Simulation summary

crystal; symmetry; system; method; remark; result
cubic WIr7; Fm-3m, cubic; -; OFR2; -; average DOS within approximately ±0.4 eV of the Fermi level 0.716 states/eV per atom
tetragonal La2Ni3AgSi4; P-4m2, tetragonal; neutral silver on the lanthanum site (AgLa), 30-atom supercell, referenced to the pure elements; DFT-LDA; doubtful: it includes the strain energy of another functional's geometry; defect formation energy 4.33 eV
orthorhombic IrBi3O7; Cmcm, orthorhombic; substitutional nitrogen impurity at the oxygen site (NO) (site 2 of 4), on 1 of 28 sublattice sites; DFT-LDA; -; average DOS within approximately ±0.4 eV of the Fermi level 0.290 states/eV per atom
monoclinic Mg2CdTe3; Cc, monoclinic; -; r2SCAN meta-GGA; -; "unit-cell parameter a 7.955 Å; lattice constant b 13.78 Å; c 7.958 Å"
TiNb2TaC4; P4/mmm; neutral C vacancy (next to 2 Nb, 2 Ta and 2 Ti), 32-atom cell; r2SCAN meta-GGA; -; average DOS within approximately ±0.4 eV of the Fermi level 0.322 states/eV per atom
NiNb2S6; C2/m; neutral S vacancy (next to 2 Nb and 1 Ni), 27-atom cell, from the pure elements; r2SCAN+rVV10; -; defect formation energy 2.54 eV
monoclinic Cu3InO6; C2/m, monoclinic; substitutional mercury impurity at the copper site (HgCu) (4-fold site), on 1 of 9 sublattice sites; r2SCAN meta-GGA; -; "average DOS within approximately ±0.4 eV of the Fermi level 0.213 states/eV per atom; spin polarisation in the vicinity of the Fermi level -52.16 %"
triclinic FeN4(110); P-1, triclinic; 7.1 Å slab; r2SCAN meta-GGA; -; E_vac − E_F 5.28 eV
tetragonal Rh3PtAl4; P4/mmm, tetragonal; neutral platinum-site vacancy (VPt), 32-atom supercell, referenced to the pure elements; optB88-vdW; doubtful: it includes the strain energy of another functional's geometry; defect formation energy 1.21 eV
BaNbRhAs2; I-4m2; (100) surface, 10.2 Å film; r2SCAN+SOC; doubtful: it includes the strain energy of another functional's geometry; surface energy γ 1.25 J m⁻²
SrPtZn; P-6m2; (11-20) surface, 10.8 Å film; MACE-MPA-0 (machine-learned potential); -; surface energy γ 0.79 J m⁻²
orthorhombic Ti3InO; Cmcm, orthorhombic; -; GGA-PBEsol; -; formation enthalpy -1.26 eV/atom
tetragonal TiAu2Ga; P4/mmm, tetragonal; neutral gold-site vacancy (VAu), simulation box of 32 atoms; r2SCAN meta-GGA; -; "average DOS within approximately ±0.4 eV of the Fermi level 0.515 states/eV per atom; spin polarisation in the vicinity of the Fermi level 16.46 %; net spin magnetization integrated over the cell 8.081 Bohr magnetons; highest spin moment of any atom 0.792 Bohr magnetons"
hexagonal NaBC; P6_3/mmc, hexagonal; -; r2SCAN+D3(BJ)-ATM; -; calculated direct band gap 1.408 eV
orthorhombic Cr3MoC2; Fmm2, orthorhombic; -; r2SCAN meta-GGA; -; "average DOS within approximately ±0.4 eV of the Fermi level 0.799 states/eV per atom; excess enthalpy over a mechanical mixture of I4/mcm Cr2C and I4/mcm Mo2C 59.24 meV atom⁻¹"
monoclinic LaZrNbN3(010); P2_1/m, monoclinic; 9.9 Å slab; r2SCAN meta-GGA; -; E_vac − E_F 3.12 eV
tetragonal ScTiNi2(110); P4/mmm, tetragonal; 8.5 Å slab; DFT-LDA; doubtful: it includes the strain energy of another functional's geometry; surface energy γ 1.72 J m⁻²
Sr3Ag9In2; C2/m; Ca substituting for Sr (18-fold site), 1 in 6; HSE06 hybrid DFT; -; substitution energy E_sub 0.28 eV
orthorhombic Ti3Ga5; Pmmm, orthorhombic; substitutional tungsten impurity at the titanium site (WTi) (next to 8 Ga and 4 Ti), on 1 of 12 sublattice sites; r2SCAN-L; -; average DOS within approximately ±0.4 eV of the Fermi level 0.457 states/eV per atom
orthorhombic VSe2; Cmce, orthorhombic; ultrathin sheet, 2L; HSE06+D3(BJ); doubtful; calculated band gap 0.67 eV
orthorhombic BaO2; Cmce, orthorhombic; substitutional fluorine impurity at the oxygen site (FO) (site 1 of 2), on 1 of 16 sublattice sites; r2SCAN meta-GGA; -; "unit-cell parameter a 13.60 Å; lattice constant b 8.174 Å; c 7.951 Å; mean distance between the dopant and the closest atom 2.542 Å; relative variation of the volume per atom 4.104 %"
trirutile MgBi2O6; -; substitutional gold impurity at the bismuth site (AuBi), on 1 of 8 sublattice sites; HSE06 hybrid DFT; -; substitution energy E_sub 4.28 eV
Na3BrI2; Immm; neutral I-on-Br antisite, 30-atom cell; r2SCAN meta-GGA; -; "mean radial displacement of the defect's first coordination shell (positive outward) 0.125 Å; largest displacement magnitude among host-lattice atoms 0.127 Å"
hexagonal Mn2BiTe; P-6m2, hexagonal; -; GGA-PBEsol; -; "unit-cell parameter a 4.161 Å; c 5.626 Å"
orthorhombic Ca3SiO; Imma, orthorhombic; -; SevenNet-l3i5 (machine-learned potential); -; formation enthalpy -1.48 eV/atom
trigonal Mn2SnF6; P-31m, trigonal; -; HSE06 hybrid DFT; -; "unit-cell parameter a 5.590 Å; c 5.089 Å"
orthorhombic HfNiGe2(100); Pmn2_1, orthorhombic; 5.8 Å slab; DFT-LDA; doubtful: it includes the strain energy of another functional's geometry; surface energy γ 1.71 J m⁻²
tetragonal Mg3Y4Ir; P4/mmm, tetragonal; neutral yttrium on the iridium site (YIr), simulation box of 32 atoms; r2SCAN+SOC; -; average DOS within approximately ±0.4 eV of the Fermi level 0.857 states/eV per atom
Fe4CoSi; P4/mmm; (101) surface, 10.6 Å film; r2SCAN meta-GGA; -; "mean distance to the closest neighbouring atom 2.409 Å; geometric slab thickness excluding atomic radii 9.900 Å; shortest interatomic distance d_min 2.371 Å"
WRh3; P63/mmc; Sn substituting for W, 25% Sn; r2SCAN meta-GGA; -; average DOS within approximately ±0.4 eV of the Fermi level 0.729 states/eV per atom
rhombohedral Zr3NbTe8; R-3m, rhombohedral; -; rVV10; -; "C33 42.58 GPa; C44 4.88 GPa; Hill-averaged Poisson ratio 0.309"
orthorhombic Mg2CdZnO4; Cmmm, orthorhombic; -; MACE-MPA-0 (machine-learned potential); -; bulk modulus B_0 147 GPa